DFT results

[r2SCAN on HSE06 geometries] β-gallia, N–Ge complex (N_O–Ge_Ga), charge +1, spin 1/2, on the Ga site with 4 O at a mean 1.84 Å and the O site with 3 Ga at a mean 1.87 Å, about C1 symmetry, nucleus: Ga with 3 O at 1.83 to 1.86 Å and 1 N at 1.91 Å, 1.91 Å from the atom with the most spin: e²qQ/h for ⁶⁹Ga = 16.5 MHz, Voronoi spin population of the atom = -0.005 electrons